Simulation summary

lead chloroiodide (P6̄2m) / r²SCAN+rVV10 / formation energy from the elements: -1.1 eV per atom
sodium lithium sulfide NaLiS (P6₃/mmc) / r²SCAN+rVV10 / formation energy from the elements: -1.4 eV per atom
CuZnAl (P-62m) / DFT (PBE) / formation energy from the elements: -0.1 eV per atom
strontium tantalum nitride SrTaN₂ (P4/nmm) / DFT (r2SCAN) / formation energy from the elements: -1.2 eV per atom
La-Mg compound La₂Mg (I4/mmm) / DFT (r2SCAN) / formation energy from the elements: -0.1 eV per atom
sodium strontium nitride NaSr₂N (P3̄m1) / DFT (PBEsol) / formation energy from the elements: -0.5 eV per atom
BaCu2Te2 (I4/mmm) / DFT (r2SCAN) / formation energy from the elements: -0.8 eV per atom
K2NiF5 (P21/c) / r²SCAN+U / formation energy from the elements: -2.5 eV per atom
Mg2CdZn3 (R-3m) / DFT (r2SCAN) / formation energy from the elements: -0.1 eV per atom
Ca-Cu-Ga compound Ca₂Cu₂Ga (Immm) / DFT (PBEsol) / formation energy from the elements: -0.3 eV per atom
K₂TeSe₂ (Immm) / DFT (r2SCAN) / formation energy from the elements: -1.0 eV per atom
lithium copper silicide Li₂CuSi₂ (I4₁/amd) / DFT (r2SCAN) / formation energy from the elements: -0.2 eV per atom